Li2PdPbO4 (#119) was studied in SevenNet-0 (machine-learned potential), where its formation energy equals -1.14 eV/atom.
Within DFT-PBEsol, B3NPAs (Cm) (at 10 GPa) is found to have a theoretical bandgap energy of 0.00 eV.